First-principles data

Hf3ZrO8 (space group P1) by PBE → orientationally averaged effective hole mass (harmonic average) 2.422 mₑ, mixing energy relative to HfO2 and ZrO2 in the P21/c structure 0.637 meV atom⁻¹
Cd3SeS2 (space group Imm2) by PBEsol → orientationally averaged effective hole mass (harmonic average) 0.224 mₑ, highest zone-center phonon frequency of the computed cell 285.0 1/cm, mixing energy relative to CdSe and CdS in the F-43m structure 3.179 meV atom⁻¹
BiSbBr6 (space group R3) by LDA → orientationally averaged effective hole mass (harmonic average) 7.471 mₑ
ordered Sb2S1.5Te1.5 (space group Cm) by vdW-DF-C09 → orientationally averaged effective hole mass (harmonic average) 0.235 mₑ
yttrium(III) chloride (YCl3) (space group C2/m), freestanding sheet, 2 layers thick by LAK (remark: doubtful) → orientationally averaged effective hole mass (harmonic average) 4.812 mₑ
MoSeTe (space group P6_3mc) by r2SCAN → orientationally averaged effective hole mass (harmonic average) 1.090 mₑ
3R-molybdenum diselenide, freestanding sheet, 1 ML by rev-vdW-DF2 → orientationally averaged effective hole mass (harmonic average) 0.629 mₑ
ordered Mg0.75Zn0.25Se (space group P-43m) by PW91 → orientationally averaged effective hole mass (harmonic average) 0.430 mₑ
ordered Sn1.5Ge1.5N4 (space group P-6) by r2SCAN (remark: doubtful) → orientationally averaged effective hole mass (harmonic average) 1.747 mₑ
ordered W0.5Mo0.5STe (space group Cm), freestanding sheet, 1 ML by LDA (remark: doubtful) → orientationally averaged effective hole mass (harmonic average) 0.544 mₑ
ordered W0.5Mo0.5O3 (space group Pmc2_1), freestanding sheet, 2 layers thick by r2SCAN+rVV10 → orientationally averaged effective hole mass (harmonic average) 1.187 mₑ
zinc-blende cadmium(II) sulfide (space group F-43m) by PBEsol → orientationally averaged effective hole mass (harmonic average) 0.272 mₑ, highest zone-center phonon frequency of the computed cell 295.6 1/cm [measured: CdS (wurtzite, zincblende): hole mass 0.8 m_e (300 K)]